a Si dangling bond (backed by two C and one O) with added H near the interface of SiO2 on 3C-SiC(001), 0.8 Å into the 3C-SiC from interface 1; r2SCAN (remark: one site in one model; a lower structure may be missing; the same calculation in HSE06 missed its lab check); Eb(H) at constant q = 0 (vs. free H atom, Eb > 0 means bound) 3.45 eV; binding energy (positive if bound) relative to a free H atom (Fermi level at the VBM of 3C-SiC) 2.16 eV; binding energy (positive if bound) relative to a free H atom (Fermi level at mid-gap of 3C-SiC) 3.02 eV; binding energy (positive if bound) relative to a free H atom (Fermi level at the CBM of 3C-SiC) 3.45 eV
C on O's site with added H near the interface of amorphous Al2O3 on amorphous InGaZnO4, 6.3 Å into the amorphous InGaZnO4 from interface 2; HSE06 (remark: one site in one model; the defect moves or rebonds away from this site; an unsure charge correction; its depth differs with its charge; the passivant doesn't stay bonded at the defect; not checked against measurements); H binding energy with EF at the valence band edge of a-InGaZnO4 (free-atom reference, positive = bound) 4.83 eV; H binding energy with EF at midgap of a-InGaZnO4 (free-atom reference, positive = bound) 3.52 eV; binding energy Eb referenced to an isolated H atom, positive for a bound state, for the Fermi level at the conduction band minimum of amorphous InGaZnO4 2.21 eV
F on N's site with added H near the interface of Si3N4 on the polar faces of GaN, 3.2 Å into the GaN from interface 1, the Ga face, (0001), of GaN against Si3N4; HISS (remark: one site in one model; not checked against measurements); Eb(H) at constant q = +1 (vs. free H atom, Eb > 0 means bound) 2.76 eV; binding energy relative to an isolated H atom with the Fermi level at midgap of GaN (positive = bound) 1.65 eV; binding energy relative to an isolated H atom with the Fermi level at the conduction band minimum of GaN (positive = bound) 1.56 eV